{"compound": "amorphous silicon boron oxynitride (B/(Si+B) = 0.4, N/(N+O) = 0.46)", "method": "r2SCAN+rVV10", "remark": "a learned potential made the glass", "harmonic heat capacity (500 K) [J/(g K)]": 1.05, "harmonic heat capacity (600 K) [J/(g K)]": 1.14}
{"compound": "amorphous 69.4SiO2-10.8B2O3-3.1BaO-10.4Na2O-6.3K2O (mol%)", "method": "r2SCAN+rVV10", "remark": "a learned potential made the glass", "harmonic heat capacity (500 K) [J/(g K)]": 0.955, "harmonic heat capacity (600 K) [J/(g K)]": 1.01}
{"compound": "amorphous Ge44Te22Se11S23", "method": "r2SCAN+rVV10", "remark": "a learned potential made the glass", "harmonic heat capacity (100 K) [J/(g K)]": 0.221, "harmonic heat capacity (150 K) [J/(g K)]": 0.265, "harmonic heat capacity (200 K) [J/(g K)]": 0.288, "harmonic heat capacity (250 K) [J/(g K)]": 0.301, "harmonic heat capacity (300 K) [J/(g K)]": 0.308, "harmonic heat capacity (400 K) [J/(g K)]": 0.316}
{"compound": "Cu44Zr29Ni16B11 glass", "method": "r²SCAN", "remark": "a learned potential made the glass", "harmonic heat capacity (100 K) [J/(g K)]": 0.226, "harmonic heat capacity (150 K) [J/(g K)]": 0.288, "harmonic heat capacity (200 K) [J/(g K)]": 0.320, "harmonic heat capacity (250 K) [J/(g K)]": 0.339, "harmonic heat capacity (300 K) [J/(g K)]": 0.351, "harmonic heat capacity (400 K) [J/(g K)]": 0.364}
{"compound": "amorphous 49.4CaO·23.5Al2O3·27.2SiO2", "method": "r2SCAN+rVV10", "remark": "a learned potential made the glass", "harmonic heat capacity (100 K) [J/(g K)]": 0.284, "harmonic heat capacity (150 K) [J/(g K)]": 0.443, "harmonic heat capacity (200 K) [J/(g K)]": 0.570, "harmonic heat capacity (250 K) [J/(g K)]": 0.670, "harmonic heat capacity (300 K) [J/(g K)]": 0.748, "harmonic heat capacity (400 K) [J/(g K)]": 0.857}
{"compound": "amorphous As29Te18Se53", "method": "r2SCAN+rVV10", "remark": "a learned potential made the glass", "harmonic heat capacity (100 K) [J/(g K)]": 0.212, "harmonic heat capacity (150 K) [J/(g K)]": 0.246, "harmonic heat capacity (200 K) [J/(g K)]": 0.263, "harmonic heat capacity (250 K) [J/(g K)]": 0.271, "harmonic heat capacity (300 K) [J/(g K)]": 0.276, "harmonic heat capacity (400 K) [J/(g K)]": 0.281}
{"compound": "amorphous B55C33N12 (mass density 3.109 g cm⁻³)", "method": "r2SCAN+rVV10", "remark": "a learned potential made the glass; the glass is under strong stress", "harmonic heat capacity (100 K) [J/(g K)]": 0.0945, "harmonic heat capacity (150 K) [J/(g K)]": 0.251, "harmonic heat capacity (200 K) [J/(g K)]": 0.446, "harmonic heat capacity (250 K) [J/(g K)]": 0.649, "harmonic heat capacity (300 K) [J/(g K)]": 0.842, "harmonic heat capacity (400 K) [J/(g K)]": 1.17}
{"compound": "amorphous Si0.93Zr0.07O1.455N0.364", "method": "r2SCAN+rVV10", "remark": "a learned potential made the glass; the cells have voids", "harmonic heat capacity (500 K) [J/(g K)]": 0.904, "harmonic heat capacity (600 K) [J/(g K)]": 0.965}
{"compound": "amorphous 30.7Al2O3·43.1SiO2·26.1HfO2", "method": "r2SCAN+rVV10", "remark": "a learned potential made the glass", "harmonic heat capacity (500 K) [J/(g K)]": 0.664, "harmonic heat capacity (600 K) [J/(g K)]": 0.700}
{"compound": "amorphous Ge46Te14S40", "method": "r2SCAN+rVV10", "remark": "a learned potential made the glass", "harmonic heat capacity (500 K) [J/(g K)]": 0.378, "harmonic heat capacity (600 K) [J/(g K)]": 0.381}
{"compound": "amorphous Ga26Ge25Se49", "method": "r2SCAN+rVV10", "remark": "a learned potential made the glass", "harmonic heat capacity (500 K) [J/(g K)]": 0.326, "harmonic heat capacity (600 K) [J/(g K)]": 0.328}
{"compound": "amorphous 89SiO2·11SrO", "method": "r2SCAN+rVV10", "remark": "a learned potential made the glass", "harmonic heat capacity (100 K) [J/(g K)]": 0.257, "harmonic heat capacity (150 K) [J/(g K)]": 0.392, "harmonic heat capacity (200 K) [J/(g K)]": 0.504, "harmonic heat capacity (250 K) [J/(g K)]": 0.598, "harmonic heat capacity (300 K) [J/(g K)]": 0.677, "harmonic heat capacity (400 K) [J/(g K)]": 0.797}
{"compound": "amorphous Si30Te50Se20", "method": "r2SCAN+rVV10", "remark": "a learned potential made the glass", "harmonic heat capacity (500 K) [J/(g K)]": 0.274, "harmonic heat capacity (600 K) [J/(g K)]": 0.277}
{"compound": "amorphous C65B28H7 at 1.862 g/cm³", "method": "r2SCAN+rVV10", "remark": "a learned potential made the glass", "harmonic heat capacity (100 K) [J/(g K)]": 0.191, "harmonic heat capacity (150 K) [J/(g K)]": 0.370, "harmonic heat capacity (200 K) [J/(g K)]": 0.565, "harmonic heat capacity (250 K) [J/(g K)]": 0.758, "harmonic heat capacity (300 K) [J/(g K)]": 0.939, "harmonic heat capacity (400 K) [J/(g K)]": 1.25}
{"compound": "amorphous Si74C26 at 2.414 g/cm³", "method": "r2SCAN+rVV10", "remark": "a learned potential made the glass", "harmonic heat capacity (500 K) [J/(g K)]": 0.911, "harmonic heat capacity (600 K) [J/(g K)]": 0.947}
{"compound": "amorphous Si0.62B0.17Y0.11Al0.1O1.316N0.329", "method": "r2SCAN+rVV10", "remark": "a learned potential made the glass", "harmonic heat capacity (100 K) [J/(g K)]": 0.229, "harmonic heat capacity (150 K) [J/(g K)]": 0.370, "harmonic heat capacity (200 K) [J/(g K)]": 0.492, "harmonic heat capacity (250 K) [J/(g K)]": 0.594, "harmonic heat capacity (300 K) [J/(g K)]": 0.681, "harmonic heat capacity (400 K) [J/(g K)]": 0.812}